DFT results

## a-Al₂O₃ with a surface OH coverage of 7.2 per nm², reaction [C6H6N]* + WOCl4 → Cl* + [C6H6N]WOCl3 at a full inhibitor layer of aniline (bound by aniline + OH* → C6H6N* + H2O; 4.5 per nm²), less one molecule per cell,, simulation cell cross-section 1.11 nm²
rev-vdW-DF2//r²SCAN+rVV10 results
remark: not checked against measurements; one patch of a glass that a learned potential made; the slab has a lower form
energy of the separated products relative to the separated reactants: -0.41 eV

## a-SiO₂ with a surface OH coverage of 4.1 per nm², reaction O-H* + Cu(dmap)2 → O-Cu(dmap)* + Hdmap (Cu(dmap)2 = bis(1-dimethylamino-2-propoxo)copper) at a full inhibitor layer of (dimethylamino)trimethylsilane (bound by SiMe3(NMe2) + H* → SiC3H9* + C2H7N; 2.8 per nm²), less one molecule per cell,, simulation cell cross-section 1.45 nm²
rev-vdW-DF2//r²SCAN+rVV10 results
remark: not checked against measurements; one patch of a glass that a learned potential made; the slab has a lower form
energy of the separated products relative to the separated reactants: 0.34 eV